DFT results

Task: estimate the HSE06 hybrid DFT result for As on Ga's site next to a vacancy of Ga in zinc-blende GaAs (F-43m) (charge 0, spin 1/2, about C1 symmetry, nucleus: As with 3 Ga at 2.42 to 2.45 Å, 3.66 Å from the atom with the most spin) (remark: probably depends on the cell's size; the isotropic part lacks core polarization; in a test radical the isotropic part was over 25% off the all-electron value).
Answer: smallest-magnitude principal value of the ⁷⁵As hyperfine tensor 62.7 MHz, arsenic-75 hyperfine tensor eigenvalue with the middle absolute value 63.7 MHz and ⁷⁵As A-tensor principal value A_3 (ordered by increasing magnitude) 102 MHz